With r2SCAN, we obtain for ScRh16Pt7 (Cm) a bulk modulus of 265 GPa. With r2SCANh, we obtain for tetragonal Al32Ge15SiS16 (P-4, tetragonal) a calculated energy gap of 1.91 eV. Calculations on tetragonal Nb4CuSi(201) surface (P4/mcc, tetragonal) with r2SCAN yield an electron work function of 3.90 eV. With r2SCAN, we obtain for V_N[0] in monoclinic Sc5HfN5 (C2/m, monoclinic) a change in total supercell magnetisation on introducing a vacancy of 0.00 μB. With r2SCAN+rVV10, we obtain for GaN(21-30) surface a surface energy σ of 2.20 J/m2. Calculations on SrNi2P4 (Fddd) with r2SCAN yield a magnetic moment per atom of 0.00 Bohr magnetons per atom. With GW (G0W0@r2SCAN), we obtain for K3NdAs2S8 (C2/c) (start: r²SCAN) (remark: 4f levels left out) a calculated energy gap of 3.56 eV. With r2SCAN+rVV10, we obtain for a neutral Se vacancy in MgZn3Se4 (I-42m) a change in total supercell magnetisation on introducing a vacancy of 0.00 μB. With r2SCAN+rVV10, we obtain for orthorhombic La3Ir4Ge4 (Immm, orthorhombic) a heat of formation of -0.91 eV atom⁻¹. Calculations on monoclinic Sc5GeSe5 (C2/m, monoclinic) with r2SCAN yield an elongation of the Wulff shape of 1.05, a flatness of the equilibrium crystal shape of 1.096, a fraction of the Wulff shape covered by the predominant {hkl} family of 36 %, a surface energy weighted by Wulff facet area fractions of 0.60 J/m2, a formation energy of a 5 nm nanoparticle of -1.669 eV atom⁻¹ and a degree of sphericity of the equilibrium crystal habit of 0.82. With PBEsol, we obtain for Pb7MnZr8O24 (Pm) (remark: the magnetic order is undecided) a site magnetic moment (max.) of 3.90 μB, a μ_0M_s of 0.11 T and a ferromagnetic stabilization energy relative to the lowest competing magnetic order of 0.0 meV per magnetic atom. With r2SCAN, we obtain for trigonal Ba4Nb2O9 (P321, trigonal) a bulk modulus of 80 GPa. With r2SCAN, we obtain for AcIr2Al2 (P4/nmm) an elongation of the Wulff shape of 1, a flatness of the equilibrium crystal shape of 1.07, a fraction of the Wulff shape covered by the predominant {hkl} family of 35 %, a surface energy weighted by Wulff facet area fractions of 1.47 J/m2, a formation energy of a 5 nm nanoparticle of -0.696 eV atom⁻¹ and a degree of sphericity of the equilibrium crystal habit of 0.96. With r2SCAN+rVV10, we obtain for Ag16InGa8Al7Te32 (I-4) a heat of formation of -0.34 eV atom⁻¹. With r2SCAN+U, we obtain for AgMnPO4 (P-1) an elastic shear modulus of 28 GPa and a Young modulus of 76 GPa. Calculations on rock salt LaO with r2SCAN yield an elastic shear modulus of 66 GPa and a Young modulus of 170 GPa. Calculations on lautite (CuAsS) (Pnma, orthorhombic) with r2SCAN+rVV10 yield a crystal density of 4.96 g cm⁻³, an energy above the lowest-energy combination of other phases of -10 meV/atom and an E_coh of 3.66 eV atom⁻¹. Experimentally, CuAsS (lautite, Pna21) has a density of 4.9 g/cm³. With r2SCAN+rVV10, we obtain for tetragonal Cu2AlBSe4(102) surface (I-4, tetragonal) a surface energy σ of 0.60 J/m2. With r2SCAN, we obtain for monoclinic Ca5Ge2N6(11-1) surface (C2/c, monoclinic) a surface energy σ of 1.06 J/m2. With r2SCAN, we obtain for GaP a heat of formation of -0.52 eV atom⁻¹. Experimentally, it has a formation enthalpy of -102 kJ/mol, or -0.529 eV/atom (cubic). Calculations on cubic MgSc2O4 (Fd-3m, cubic) with HSE06 yield a magnetic moment per atom of 0.00 Bohr magnetons per atom. With r2SCAN+D4, we obtain for HfGeTe4 (Cmc21) a bulk modulus of 26 GPa. With G0W0@r2SCAN (with r2SCAN's spin-orbit coupling added), we obtain for orthorhombic Zn2GaAsN4 (Pmn2_1, orthorhombic) a calculated G0W0+SOC direct band gap of 2.99 eV and a calculated Eg,dir − Eg (G0W0+SOC) of 0.00 eV. With r2SCAN, we obtain for monoclinic Zn3Se2S (Cc, monoclinic) a bulk modulus of 69 GPa. Calculations on tetragonal Mg2TeS (I-42d, tetragonal) with HSEsol yield a volume of 27.2 Å^3/atom. Calculations on monoclinic Mg2Ge3O8 (C2/m, monoclinic) with HSE06 yield a calculated energy gap of 5.38 eV. With r2SCANh, we obtain for orthorhombic CuInSeS (I2_12_12_1, orthorhombic) a heat of formation of -0.65 eV atom⁻¹. Calculations on trigonal Fe2Co3Ge(10-12) surface (P-3m1, trigonal) with RPBE yield an adsorption energy of intact CO (RPBE) of -1.47 eV. Calculations on triclinic SrSi7As10 (P1, triclinic) with r2SCAN yield a magnetic moment per atom of 0.00 Bohr magnetons per atom. With r2SCAN, we obtain for monoclinic MoGeAs (C2/m, monoclinic) a heat of formation of -0.16 eV atom⁻¹. With r2SCAN+rVV10, we obtain for monoclinic Cu2ZnSiTeS3 (Cm, monoclinic) a calculated minimum direct band gap of 1.21 eV. Calculations on monoclinic NbAg8Ge7Si8P24 (Cm, monoclinic) with r2SCAN yield a site magnetic moment (max.) of 0.74 μB, a μ_0M_s of 0.00 T, an abs((N_↑ − N_↓)/(N_↑ + N_↓)) at EF of 0.00 % and a ferromagnetic stabilization energy relative to the lowest competing magnetic order of -6 meV per magnetic atom.